Simulation summary

Crystal & Space group & Case & Method & Remark & Energy of defect formation with the Fermi level at the gap centre [eV] \\
\hline
Ga4SbAs3 & P-43m & O on Sb's site, in the growth that favours it most & r2SCAN+rVV10 with HSE06 band edges & - & 2.15 \\
ferroelectric LiNbO$_3$ & - & B$_{\mathrm{Li}}$ center, growth conditions most conducive to defect formation & r2SCAN with HSE06 band edges & further charges may be stable & -1.37 \\
B-type Dy$_2$O$_3$ & - & C$_{\mathrm{O}}$ center, 2a (0, 0, 0), allowed μ$_i$ giving the lowest defect ΔH$_f$ & r2SCAN with HSE06 band edges & - & 3.02 \\
orthorhombic B$_5$IMg$_8$N$_{10}$ & Imma, no. 74 & N$_{\mathrm{B}}$ center, Wyck. 8h, x/a = 0, y/b = 0.04, z/c = 0.65, allowed chemical potentials that minimize the defect's E$_f$ & r2SCAN with HSE06 band edges & further charges may be stable & 3.92 \\
stannite CdCu$_2$Se$_4$Sn & - & In$_{\mathrm{Cd}}$ center, growth conditions most conducive to defect formation & r2SCAN with HSE06 band edges & further charges may be stable & 0.03 \\
tetragonal AgAsMgO$_4$ & I$\bar{4}$, no. 82 & Cr$_{\mathrm{Mg}}$ center, μ$_i$ fixed by the host's decomposition phases & r2SCAN with HSE06 band edges & further charges may be stable & 1.77 \\
rock-salt BaTe & Fm-3m & O on Te's site, in the growth that favours it most & r2SCAN+rVV10 with HSE06 band edges & - & 1.74 \\
Ruddlesden-Popper O$_4$SnSr$_2$ & I4/mmm, no. 139 & V$_{\mathrm{Sr}}$ center, growth conditions most conducive to defect formation & r2SCAN with HSE06 band edges & - & 1.48 \\
hafnon (HfO$_4$Si) & - & H$_{\mathrm{i}}$ center, growth conditions most conducive to defect formation & r2SCAN with HSE06 band edges & - & 1.79 \\
monoclinic BiSb$_3$Te$_6$ & Cm, no. 8 & V$_{\mathrm{Te}}$ center, 2a (0.77, 0, 0.59), allowed μ$_i$ giving the lowest defect ΔH$_f$ & r2SCAN+rVV10 with HSE06 band edges & further charges may be stable & 1.58 \\
tetragonal ordered Mg$_{0.5}$Hg$_{0.5}$Se & P$\bar{4}$m2, no. 115 & La$_{\mathrm{Hg}}$ center, growth conditions most conducive to defect formation & r2SCAN+rVV10 with HSE06 band edges & - & 1.02 \\
cubic AlNbO$_6$Sr$_2$ & Fm$\bar{3}$m, no. 225 & Sm$_{\mathrm{Sr}}$ center, growth conditions most conducive to defect formation & r2SCAN with HSE06 band edges & further charges may be stable & -0.75 \\
cubic Ge$_2$In$_2$O$_7$ & Fd$\bar{3}$m, no. 227 & Ge$_{\mathrm{In}}$ center, growth conditions most conducive to defect formation & r2SCAN with HSE06 band edges & further charges may be stable & 0.38 \\
rhombohedral BiSe$_3$Si & R$\bar{3}$, no. 148 & P$_{\mathrm{Se}}$ center, growth conditions most conducive to defect formation & r2SCAN+rVV10 with HSE06 band edges & - & 0.41 \\
zinc-blende InP & F-43m & Ga on In's site, in the growth that favours it most & r2SCAN+rVV10 with HSE06 band edges & - & 0.18 \\
NdEr3S6 & P21/m & Zr on Nd's site, in the growth that favours it most & r2SCAN with HSE06 band edges & further charges may be stable & 0.35 \\